{"compound": "Y3SnN2", "space_group": "P63/mmc", "system": "(10-12) surface", "method": "r2SCAN meta-GGA", "surface energy γ [J/m2]": 1.27}